Zn2PI (P3m1) / r2SCAN+D3(BJ) / formation energy: -0.43 eV/atom
B4Fe5Mn2Pt (Pm) / PET-OMat-S (machine-learned potential) / formation energy: -0.25 eV/atom